First-principles data

[r²SCAN+rVV10] unsupported 4-cation-layer slab model of the (10-10) surface of α-Al2O3 (corundum, R-3c), Miller indices referred to a 4.8 × 4.8 × 13.0 Å cell, clean surface (remark: not checked against measurements; the film left that phase as it relaxed, and what it became depends on the search): surface excess energy per unit area relative to the parent crystal, averaged over both sides = 2.010 J/m², energy relative to the bulk α (corundum, R-3c) phase = 965.3 meV per cation, size of the vacuum-level shift from one face to the other = 0.00 eV
[transition-state theory on optB88-vdW//r²SCAN+rVV10 (no better than guessing on published processes)] bare C54-TiSi2(001) versus methylated amorphous SiO2 (a model of SiOCH), with 2.8 Si-CH3 and 1.4 OH per nm², initial uptake of tricarbonyl(2,3-dimethylbutadiene)ruthenium with no inhibitor, precursor partial pressure 10 Pa (remark: r2SCAN+rVV10 missed its lab check on sticking probabilities; first steps on ideal surfaces, not a film's selectivity; one patch of a glass that a learned potential made; the limits are for a further step that takes 1 s or no time; the slab has a lower form; the slab may have a lower form; this approach missed its lab check on selectivity; uptake on SiOCH may be too low; uptake on TiSi2(001) may be too high): lower limit of log10 of the uptake rate on TiSi2(001) over that on SiOCH at 250 °C = 9.7, lower limit of log10 of the uptake rate on TiSi2(001) over that on SiOCH at 350 °C = 9.2, upper bound on log10(r_TiSi2(001)/r_SiOCH) at 250 °C = 11.5, upper bound on log10(r_TiSi2(001)/r_SiOCH) at 350 °C = 11.7
[rev-vdW-DF2] AlHF2* → AlF2* + H* on Mo(110): transition-state Al–H bond length for the bond being broken = 2.37 Å, ν_imag of the transition state (magnitude, slab frozen) = 266 cm^-1, net charge on the adsorbate at the saddle point (Bader partitioning) = -0.52 e, E_ZPE(TS) − E_ZPE(IS) = -0.03 eV
[LAK on r²SCAN geometries] a-InGaZnO4 at a low density of 4.75 g/cm³, O atom (bonded to 1 In, 1 Ga and 1 Zn; 3.19 Å from the defect) at an O vacancy holding one H (charge +1; as H on metal; the missing O was bonded to 1 Ga and 3 Zn; nearest metals Ga at 1.7 Å, Zn at 2.0 Å, Zn at 2.3 Å, Zn at 2.6 Å and Ga at 3.8 Å) (remark: such values missed their lab check; a learned potential made the glass): ¹⁷O quadrupolar coupling constant C_Q = 5.29 MHz
[ωB97M-V//r²SCAN+rVV10] amorphous SiO2 with 4.1 OH per nm², reaction O-H* + Si2H6 → O-SiH3* + SiH4 (first ligand exchange), 1.45 nm² cell (remark: not checked against measurements; one patch of a glass that a learned potential made): adsorption energy before reaction, E(adsorbed) − E(separated) = -0.56 eV, overall reaction energy, from separated reactants to separated products = -1.19 eV, ΔE_rxn from the separated reactants to the adsorbed products, prior to desorption = -1.52 eV, desorption energy of the gaseous product = 0.34 eV
[a collision-limit estimate on r²SCAN-D4//PBE0-D3(BJ)] gas-phase reaction CoCp(CO)(PF3) → CoCp(CO) + PF3 (remark: not checked against measurements): upper-limit estimate of log10(k∞ / s⁻¹) at T = 200 °C = 0.9, upper-limit estimate of log10(k∞ / s⁻¹) at T = 300 °C = 4.2, upper-limit estimate of log10(k∞ / s⁻¹) at T = 400 °C = 6.5
[harmonic transition-state theory on RPBE//rev-vdW-DF2] reaction Ru(cymene)(chd)* → Ru(cyclo[C(C(CH3)2)CHCHC(CH3)CHCH])(chd)* + H* on Ru(0001) precovered with 5.0 H per nm², 1.59 nm² cell, chd: 1,3-cyclohexadiene, cymene: p-cymene (remark: the search may have missed a lower arrangement of the layer; may be too fast, as any rise to the separated fragments isn't counted; the reactant is unbound in this method, so this means little): base-10 logarithm of the forward reaction rate constant in s⁻¹ at 200 °C = 8.8, base-10 logarithm of the forward reaction rate constant in s⁻¹ at 300 °C = 9.5, base-10 logarithm of the forward reaction rate constant in s⁻¹ at 400 °C = 10.1
[r²SCAN+rVV10] hydroxylated monoclinic ZrO2(-111), with 4.5 bridging OH per nm², tetrakis(dimethylamido)hafnium adsorbed on a full inhibitor layer of ethanol (bound by EtOH + OH* → C2H5O* + H2O; 4.5 per nm²), less one molecule per cell,, 1.33 nm² cell: closest Hf···O contact, Hf of the molecule to O of the surface = 2.30 Å, h(Hf) of the precursor above the uppermost heavy atom of the unperturbed layer = 0.5 Å, net Bader charge of the adsorbed molecule = -0.03 e
[rev-vdW-DF2] the reaction Ni(iPr-amd)2* → Ni(CH3CH(CH3)NC(CH2)NCH(CH3)CH3)(iPr-amd)* + H* on Ni/Si-terminated NiSi(111) precovered with 2.6 Si per nm², 1.54 nm² cell, iPr-amd: N,N'-diisopropylacetamidinate (remark: this method missed its lab check on clean surfaces' barriers): Ea,app (from the gas-phase reactant) = -0.86 eV
[optB88-vdW//r²SCAN+rVV10] amorphous Si3N4 with 4.3 NH2 and 4.3 NH per 100 Å² of surface, reaction N-H* + HfCp2Me2 → N-Hf(C5H5)2Me* + CH4 (HfCp2Me2 = bis(cyclopentadienyl)dimethylhafnium), A = 1.16 nm² per cell (remark: not checked against measurements; its edge-sharing tetrahedra may be unusually reactive; one patch of a glass that a learned potential made; the slab has a lower form): adsorbed-product state energy with respect to the isolated reactants = -2.18 eV, energy of the separated products relative to the separated reactants = -1.92 eV, desorption energy of the gaseous by-product = 0.26 eV
[HISS] diamond cubic Si [Fd-3m], Mg on Si's site, net spin 3 μB at charge +1 and 2 μB at charge 0 (remark: the spin is unsure; from an extrapolated curve; such barriers missed their lab check, and real ones can be far lower): classical electron capture barrier at charge +1 from the configuration coordinate diagram = 1.02 eV
[harmonic transition-state theory on optB88-vdW//rev-vdW-DF2] decomposition of adsorbed cyclic CH(SiI3)CHCHCHCH to adsorbed cyclopentadienyl and adsorbed SiI3 on the silicon-terminated (011) surface of IrSi (axes ordered b < a < c) (remark: the same calculation in rev-vdW-DF2 missed its lab check on barriers): base-10 logarithm of the forward reaction rate constant in s⁻¹ at 200 °C = 5.3, base-10 logarithm of the forward reaction rate constant in s⁻¹ at 300 °C = 7.0, base-10 logarithm of the forward reaction rate constant in s⁻¹ at 400 °C = 8.1, log10 of the reverse rate coefficient in s⁻¹ per surface site at 300 °C, for unit coverages of the reacting species = -2.9, log10 of the reaction probability per gas-surface collision at 300 °C = 0.0
[PBE0-D3(BJ)//ωB97X-D3(BJ)] gaseous Mo(NMe2)3⁻, triplet, anion of: tris(dimethylamido)molybdenum (remark: the singlet is spin-contaminated, so the true gap is probably about twice this): singlet–triplet splitting ΔEST (singlet minus triplet, no ZPE) = 0.47 eV
[r²SCAN] cubic Os3Sn7 [#229], after r2SCAN structural relaxation: ballistic conductance per unit area across the (001) plane = 0.311 ×10¹⁵ S/m², ballistic conductance per unit area across the (110) plane = 0.312 ×10¹⁵ S/m², ballistic conductance per unit area across the (111) plane = 0.318 ×10¹⁵ S/m²
[ωB97X-D3(BJ)] gaseous MoCl(CO)4⁻, singlet, anion of: tetracarbonylchloromolybdenum: E_ZPE = 0.931 eV
[HISS + one-dimensional multiphonon theory with HSE06 coupling] m-hafnium dioxide, vanadium substituting for Hf, total magnetization (μB): 1 for q = +2, 0 for q = +1 (remark: the same atoms are lower as another defect; the host also self-traps holes; such values missed their lab check badly, and real capture can be far faster): direct MPE hole capture cross section at room temperature (initial charge +1) = 1.5e-18 cm²
[PBE0-D3(BJ)//ωB97X-D3(BJ)] gas-phase dissociative electron attachment e⁻ + MeN=CH2 → H2CN + CH3⁻, parent molecule: N-methylmethanimine (remark: not checked against measurements): thermochemical reaction threshold ΔE(0 K) = 3.08 eV
[ωB97M-V/C-PCM//B3LYP-D4] Ge-Si bond oxidation in an aqueous medium with HO2⁻ as the oxidant (SiGe represented by a GeF3-SiH3 cluster), 3 more waters included explicitly, 1 mol dm⁻³ etchant, oxidation proceeds stepwise (remark: this method missed its lab check; the change with temperature is unreliable; ωB97M-V's barriers for Ge and SiGe are far above those from measured etch rates): log10 k (Eyring, per bond, k in s⁻¹, 80 °C, 1 M etchant) = 2.0
[r²SCAN+rVV10] amorphous organosilicate dielectric (SiCOH) containing one -CH3 group per silicon atom (simulated as Si22C22O33H66), reaction Si-O + H2 → Si-H + H-O of one molecule with one Si-O bond, in the reaction product, for a 1.63 Å bond chosen as representative, where the Si under attack was bound to 3 O and 1 C and the departing O to 2 Si at 148° to the bond (remark: the glass is a bond-switching model): distance between the attacked Si and the leaving O = 2.95 Å, distance of the molecule's attacking hydrogen atom from the attacked silicon atom = 1.48 Å, attacking hydrogen–transferred hydrogen separation = 2.88 Å, leaving O–transferred H separation = 0.97 Å
[PBEsol ΔSCF on r²SCAN geometries] amorphous HfO2 layer between (001)-oriented TaN electrodes with an additional 4.8 oxygen atoms per square nanometre, Hf atom (bonded to 7 O at 2.02 to 2.49 Å; 2.4 Å from the defect's centre; 3.0 Å into the amorphous HfO2 from the electrode's outer plane) at an O vacancy (2.0 Å into the amorphous HfO2 from the electrode's outer plane) in a stack (remark: atoms' shifts narrowly missed their lab check; one small model of the interface; the stack has a lower, rebuilt form; includes a wider rearrangement of the stack; atoms move off their sites; a lower structure may be missing; a final state screened by an electron from the metal, up to 1 eV under the poorly screened one; the oxide's binding energies are probably too high): Hf 4f binding-energy shift from gaseous HfF4 (Fermi-level reference for the solid, vacuum-level reference for the gas) = -8.20 eV
[r²SCAN] Ti-doped Σ13 (510)[001] symmetric tilt grain boundary in fcc Cu, ground-state solute position, one solute per 0.98 nm² of boundary: distance from the Ti solute to the nearest Cu atom = 2.65 Å, Ti solute charge from Bader analysis = 1.43 e, Hirshfeld-projected local moment on the Ti impurity atom = 0.72 μ_B, Voronoi volume of the Ti solute = 15.2 Å^3
[r²SCAN + Boltzmann transport with a constant mean free path] orthorhombic LaNi [#63], at the r2SCAN equilibrium geometry, lattice constants ordered a < c < b (remark: not checked against measurements): transverse orbital magnetoresistance ratio averaged over three axes for field times mean free path of 100 T nm = 1.5 %, transverse orbital magnetoresistance ratio averaged over three axes for field times mean free path of 1000 T nm = 30 %, three-axis-averaged longitudinal orbital magnetoresistance at Bλ = 100 T·nm = 0.99 %, three-axis-averaged longitudinal orbital magnetoresistance at Bλ = 1000 T·nm = 19 %
[transition-state theory on r²SCAN+rVV10 (no better than guessing on published processes)] clean Mo(110) vs. a-Si3N4, σ(NH2) = 4.3 nm⁻², σ(NH) = 4.3 nm⁻², initial uptake of tetrakis(dimethylamido)molybdenum after the inhibitor (dimethylamino)trimethylsilane (100 Pa; a layer with a one-molecule gap in each cell wherever it stays), precursor partial pressure 10 Pa (remark: this method missed its lab check on sticking probabilities; first steps on ideal surfaces, not a film's selectivity; one patch of a glass that a learned potential made; the reference surface relaxed to a lower form; the slab has a lower form; this approach missed its lab check on selectivity; uptake on Mo(110) may be too high): log10[uptake rate on Mo(110) / uptake rate on Si3N4] at 150 °C = 5.5, log10[uptake rate on Mo(110) / uptake rate on Si3N4] at 250 °C = 5.7, log10[uptake rate on Mo(110) / uptake rate on Si3N4] at 350 °C = 5.9
[CCSD(T)//ωB97X-D3(BJ)] the gas-phase abstraction SiH2Cl2 + Cl → SiHCl2 + HCl: ΔH of reaction at 298 K = -41.3 kJ mol⁻¹
[harmonic transition-state theory on r²SCAN+rVV10//rev-vdW-DF2] the reaction H2* → 2 H* on Si-terminated tetragonal MoSi2(112) precovered with 9.7 H per nm², 1.24 nm² cell (remark: the same calculation in rev-vdW-DF2 missed its lab check on clean surfaces' barriers; the surface itself rearranges; the barrier may be too high, as the path starts above the reactants' lowest state; the layer rearranges into a higher form than its reference, and a lower one may exist; DFT didn't follow the whole path): log10 of the reverse rate coefficient in s⁻¹ per surface site at 300 °C, for unit coverages of the reacting species = 0.8
[optB88-vdW//rev-vdW-DF2] AlHI adsorbed on Al-terminated RuAl(100) (remark: the same calculation in rev-vdW-DF2 missed its lab check): formation energy relative to Al(s) and HI(g) = -2.11 eV
[transition-state theory with Eckart tunneling on ωB97M-V//ωB97X-D3(BJ)] gas-phase reaction HfCl4 + B(OH)(OSiH3)2 → Hf(OB(OSiH3)2)Cl3 + HCl, second reactant: a molecular model of boron's hydroxyl; surface modeled: silica (remark: not checked against measurements; another of the model's groups binds in the highest saddle, which may lie too low): decadic logarithm of the fraction of reactive collisions in the infinite-pressure limit at 100 °C = -5.7, decadic logarithm of the fraction of reactive collisions in the infinite-pressure limit at 200 °C = -5.8, decadic logarithm of the fraction of reactive collisions in the infinite-pressure limit at 300 °C = -5.8, decadic logarithm of the fraction of reactive collisions in the infinite-pressure limit at 400 °C = -5.8
[ωB97M-V/SMD//B3LYP-D4] rupture of the Si–O bond of Si(OH)2F-OSi(OH)3 (a molecular model of SiO2) on attack by acetic acid in water, 3 extra explicit H2O, [etchant] = 1 M, associative pathway (remark: this method missed its lab check): contribution of the gas-phase electronic energy to Δ‡G at T = 25 °C = -7.3 kJ mol⁻¹, contribution of implicit solvation to the free energy of activation at 25 °C = 1.7 kJ mol⁻¹, zero-point energy contribution to the Gibbs free energy of activation at 25 °C = 13.0 kJ mol⁻¹, thermal enthalpy contribution to the Gibbs free energy of activation at 25 °C = -4.5 kJ mol⁻¹, −TΔS‡ at 25 °C = 68.0 kJ mol⁻¹
[r²SCAN with semicore states] amorphous Ga-Zn oxide (Ga:Zn = 1:2), O atom (bonded to 2 Ga and 2 Zn at 1.83 to 2.13 Å), defect-free, quenched sample 1 (remark: such values missed their lab check; a learned potential made the glass): ¹⁷O quadrupolar coupling constant C_Q = -2.62 MHz
[LC-ωPBE-D3(BJ)/SMD//B3LYP-D4] solution-phase process Si(OH)2(CH3)(OSi(OH)3) + HF → SiF(OH)2(CH3) + Si(OH)4 (solvent: water), 1 M in pure H2O, no dissociation, no explicit solvent waters (remark: checked against only a few measurements; the continuum hydrates HF too weakly): ΔG of reaction (25 °C) = -32.6 kJ mol⁻¹
[r²SCAN+rVV10//rev-vdW-DF2] surface-bound Ir(CH3C(O)CC(CH3)O) on iridium (211) (remark: the same calculation in rev-vdW-DF2 missed its lab check): reaction energy to form it from solid iridium and gaseous CH4, H2O and H2 = 4.63 eV
[harmonic transition-state theory on rev-vdW-DF2] reaction Ta(N(CH3)2)3(NH)* → Ta(N(CH3)2)3N* + H* on N-terminated ε-TaN(10-11) (remark: this method missed its lab check on barriers): base-10 logarithm of the forward reaction rate constant in s⁻¹ at 200 °C = 0.4, base-10 logarithm of the forward reaction rate constant in s⁻¹ at 300 °C = 2.6, base-10 logarithm of the forward reaction rate constant in s⁻¹ at 400 °C = 4.1, log10 of the reverse rate coefficient in s⁻¹ per surface site at 300 °C, for unit coverages of the reacting species = -5.9